Computed values

Fe2TlSe2 in I4/mmm
functional: GGA-PBEsol
average DOS within approximately ±0.2 eV of the Fermi level: 0.560 states/eV per atom
spin polarisation near the Fermi level: 16.36 %
maximum site-projected spin moment: 2.586 Bohr magnetons

Ag2Cu3Al, (001) film, about 13 Å thick (on the ordered crystal's own axes), with Pt for the outermost Ag
functional: HSE
average DOS within approximately ±0.2 eV of the Fermi level: 0.256 states/eV per atom

Fe2Pd8Ag in C2/m, (100) surface, 6.6 Å film
functional: r²SCAN
average DOS within approximately ±0.2 eV of the Fermi level: 0.532 states/eV per atom
spin polarisation near the Fermi level: -41.29 %

ZrRuRhGa(1 1 0) surface in F-43m, cubic, 11.0 Å thick film
functional: HSE
average DOS within approximately ±0.2 eV of the Fermi level: 0.330 states/eV per atom

Ba5CaMg4(1 0 1) surface in P4/mmm, tetragonal, 4.2 Å thick film
functional: N12
average DOS within approximately ±0.2 eV of the Fermi level: 1.969 states/eV per atom

IrGe2 in Fm-3m, cubic
functional: r²SCAN
average DOS within approximately ±0.2 eV of the Fermi level: 0.400 states/eV per atom
⟨vF⟩: 7.455 10⁵ m/s

LaPtAuSi2, (100) film, about 11 Å thick (on the ordered crystal's own axes), with Cu for the outermost Au
functional: HSE
average DOS within approximately ±0.2 eV of the Fermi level: 0.353 states/eV per atom

Hf6In5Sb(0 1 0) surface in Cmmm, orthorhombic, 13.2 Å thick film
functional: AM05
average DOS within approximately ±0.2 eV of the Fermi level: 0.698 states/eV per atom

VPd3Cu2(1 1 0) surface in P4/mmm, tetragonal, 11.6 Å thick film
functional: LDA
average DOS within approximately ±0.2 eV of the Fermi level: 0.832 states/eV per atom

Nb4Sn3(1 0 1) surface in I4/mmm, tetragonal, 3.5 Å thick film
functional: rev-vdW-DF2
average DOS within approximately ±0.2 eV of the Fermi level: 0.964 states/eV per atom

CaNiGe(1 0 0) surface in P4/nmm, tetragonal, 12.4 Å thick film
functional: GGA-PBEsol
average DOS within approximately ±0.2 eV of the Fermi level: 0.711 states/eV per atom

Pd3Se(1 0 0) surface in I-4, tetragonal, 12.6 Å thick film
functional: HSE
remark: doubtful: the cells may differ in a second way, such as a distortion that only some of them made, so their differences needn't come from the stated change
average DOS within approximately ±0.2 eV of the Fermi level: 0.451 states/eV per atom